Formula & Case & Method & Remark & Result \\
\hline
Si₃₆O₇₅H₆ model of amorphous SiO₂ with a 1:6 OH-to-Si ratio & reaction Si-O + HCl → Si-Cl + H-O of one molecule with one Si-O bond, one bond selected for low ETS, r = 1.61 Å, CN(attacked Si) = 4 O, CN(leaving O) = 2 Si, θ(Si–O–Si) = 140° & PBE0-D3(BJ) on r2SCAN+rVV10 geometries & the same calculation in r2SCAN+rVV10 missed its lab check on reaction energies; the glass is a bond-switching model & reaction energy (from the free gas and the empty glass, negative if favourable) 0.28 eV \\
loss of one H atom from adsorbed SiHN(CH₃)₂ to the surface, forming SiN(CH₃)₂* and H*, on Si-terminated TaSi₂(10-12) & - & rev-vdW-DF2 & not checked against measurements & reaction energy (each species adsorbed separately) -0.08 eV \\
reaction H2* → 2 H* on Mo/Si-terminated tetragonal MoSi2(110) & - & rev-vdW-DF2 & not checked against measurements & reaction energy (each species adsorbed separately) 0.14 eV \\
amorphous Al2O3 with 7.2 OH per nm² & reaction [C6H13S]* + MoO2Cl2 → Cl* + [C6H13S]MoO2Cl at a full inhibitor layer of hexanethiol (bound by HexSH + OH* → C6H13S* + H2O; 4.5 per nm²), 1.11 nm² cell & r2SCAN+rVV10 & not checked against measurements; one patch of a glass that a learned potential made; the separated products may be too high; the slab has a lower form & reaction energy (from the separated reactants to the separated products) 0.17 eV \\
*H₂O → *OH + *H on CH₂CHCH₂*-precovered Mo(110), 2.7 CH₂CHCH₂* nm⁻² & slab cell with a surface area of 1.12 nm² & RPBE//rev-vdW-DF2 & not checked against measurements & reaction energy (each species adsorbed separately) -1.17 eV \\
the reaction CH3C(O)NCH2* → CH3C(O)NCH* + H* on Rh(111) & - & r2SCAN+rVV10//rev-vdW-DF2 & not checked against measurements; the slab's lower magnetic state isn't used & reaction energy (each species adsorbed separately) 0.01 eV \\
bare Ru(0001) surface & reaction SiMe2(nOct)(NMe2) → SiMe2(nOct)* + NMe2* (SiMe2(nOct)(NMe2) = (dimethylamino)dimethyl(octyl)silane), in-plane cell area 1.57 nm² & RPBE//r2SCAN+rVV10 & not checked against measurements & reaction energy (from the separated reactants to the adsorbed products, with the surface annealed) 0.96 eV \\
reaction Al(CH3CH(CH2)CH3)(Me-amd)* → Al(Me-amd)* + CH3CH(CH2)CH3* on Al-terminated θ-CuAl2(001) & Me-amd: N,N'-dimethylacetamidinate & RPBE//rev-vdW-DF2 & this method puts whole depositions too far uphill & reaction energy (each species adsorbed separately) 0.23 eV \\